DFT results

* chlorine impurity at the CSL Σ5 (310)[001] symmetric tilt boundary in fcc copper, 0.81 nm² per solute atom: r²SCAN (remark: not checked against measurements) energy change on moving the solute from a substitutional site in bulk Cu to the free-surface site where cleavage leaves it -3.91 eV